DFT results

HfPtSe2Te2 (P2/m)
functional: DFT-PBE
remark: doubtful
density of states within about 0.2 eV of the Fermi level: 0.275 states/eV per atom

ZrAlB4 (Pmmm), biaxially strained by -1% in the (001) plane
functional: DFT-PBE
density of states within about 0.2 eV of the Fermi level: 0.153 states/eV per atom
energy relative to the unstrained cell: 2.908 meV/atom
mean in-plane stress, positive in tension: -5.014 GPa

ZrTa3Si4 (Pmm2)
functional: DFT-PBE
density of states within about 0.2 eV of the Fermi level: 0.433 states/eV per atom

ordered W0.5Mo0.5N (P6_3/mmc), +3% [1-100] uniaxial strain, lateral dimensions fixed
functional: DFT-PBE
density of states within about 0.2 eV of the Fermi level: 0.373 states/eV per atom

Ru4Ir (P-3m1), -1.5% uniaxial strain along [0001], other dimensions held
functional: DFT-PBE
density of states within about 0.2 eV of the Fermi level: 0.812 states/eV per atom
energy relative to the unstrained cell: 6.874 meV/atom
uniaxial stress, positive in tension: -10.44 GPa

antifluorite dimagnesium stannide (Fm-3m)
functional: DFT-PBEsol
remark: doubtful
density of states within about 0.2 eV of the Fermi level: 0.083 states/eV per atom

HfNiGe2Si2 (C2)
functional: DFT-PBEsol
density of states within about 0.2 eV of the Fermi level: 0.496 states/eV per atom

ordered CdGa1.5Al1.5 (P-4m2)
functional: DFT-PBEsol
density of states within about 0.2 eV of the Fermi level: 0.374 states/eV per atom

Ba2TiTaO6 (P4/mmm), biaxially strained by -2.4% in the (100) plane
functional: DFT-PBE
density of states within about 0.2 eV of the Fermi level: 0.200 states/eV per atom

Ti2TaNbW4 (P2/m), +1.5% uniaxial strain along [100]
functional: rev-vdW-DF2
density of states within about 0.2 eV of the Fermi level: 1.134 states/eV per atom

Mn2RuPt (P4/mmm), at p = 2 GPa
functional: vdW-DF-cx
density of states within about 0.2 eV of the Fermi level: 0.786 states/eV per atom
spin polarisation near the Fermi level: 40.22 %
largest spin moment on one atom: 3.321 μB

Zr2Ag (I4/mmm)
functional: DFT-PBEsol
density of states within about 0.2 eV of the Fermi level: 0.621 states/eV per atom
mean Fermi velocity: 4.180 10⁵ m/s
Drude plasma energy (mean over directions): 4.150 eV
Drude plasma energy (in the basal plane): 3.972 eV
Drude plasma energy (along c): 4.486 eV
resistivity times mean free path, ρλ (mean over directions): 14.14 10⁻¹⁶ Ω m²

SnGeIn4Te8, sheet
functional: DFT-PBEsol
density of states within about 0.2 eV of the Fermi level: 0.265 states/eV per atom

InGa2NAs2 (P3m1)
functional: DFT-PBE
density of states within about 0.2 eV of the Fermi level: 0.159 states/eV per atom
shear modulus (Hill average): 15.68 GPa
Young's modulus (Hill average): 43.52 GPa
elastic constant C11: 75.63 GPa
elastic constant C12: 66.37 GPa
elastic constant C13: 40.58 GPa

TiTaWMo (Cmm2)
functional: WC
density of states within about 0.2 eV of the Fermi level: 1.075 states/eV per atom

MnTe (P63/mmc)
functional: SCAN
remark: not the ground state; doubtful: it relaxed to a cell whose proportions differ from the given one's by over 8%
density of states within about 0.2 eV of the Fermi level: 0.247 states/eV per atom
mean Fermi velocity: 3.757 10⁵ m/s
spin polarisation near the Fermi level: 3.98 %
largest spin moment on one atom: 4.448 μB
measured: MnTe (NiAs type, P63/mmc): ordered moment = 5 μB (for Mn)

NbCrCSi (R3m), at p = 6 GPa
functional: DFT-PBE
density of states within about 0.2 eV of the Fermi level: 0.877 states/eV per atom
mean Fermi velocity: 2.655 10⁵ m/s
spin polarisation near the Fermi level: -15.42 %
largest spin moment on one atom: 0.562 μB

ZrNbO4 (P-4m2), biaxially strained by -1.5% in the (001) plane
functional: DFT-r2SCAN
remark: doubtful: the average over energy may be far from the value at the Fermi level itself, and can even change the other way
density of states within about 0.2 eV of the Fermi level: 0.653 states/eV per atom

Cr2In (I4/mmm), +1.8% shear strain between [100] and [001]
functional: DFT-PBEsol
density of states within about 0.2 eV of the Fermi level: 0.908 states/eV per atom
mean Fermi velocity: 2.819 10⁵ m/s
energy relative to the unstrained cell: 1.387 meV/atom
shear stress: 1.750 GPa

ScVSiGe (Pmc2_1), biaxially strained by -0.8% in the (100) plane
functional: rVV10
density of states within about 0.2 eV of the Fermi level: 0.389 states/eV per atom

Cr2PtSe2Te4 (P3m1)
functional: DFT-r2SCAN
density of states within about 0.2 eV of the Fermi level: 0.365 states/eV per atom
spin polarisation near the Fermi level: 26.23 %
largest spin moment on one atom: 3.148 μB

NiCuAl2 (P4/mmm), biaxially strained by +3.6% in the (001) plane
functional: PW91
density of states within about 0.2 eV of the Fermi level: 0.266 states/eV per atom
mean Fermi velocity: 8.800 10⁵ m/s
energy relative to the unstrained cell: 12.52 meV/atom
mean in-plane stress, positive in tension: 4.347 GPa

Co3Ir (Pmm2), ε_biax = +3% in the (001) plane, all other strains zero
functional: DFT-PBE
density of states within about 0.2 eV of the Fermi level: 1.132 states/eV per atom
spin polarisation near the Fermi level: -35.54 %
largest spin moment on one atom: 1.858 μB
mean in-plane stress, positive in tension: 13.44 GPa

Nb2VN3 (Immm)
functional: DFT-PBEsol
density of states within about 0.2 eV of the Fermi level: 0.603 states/eV per atom
spin polarisation near the Fermi level: 16.60 %
largest spin moment on one atom: 0.870 μB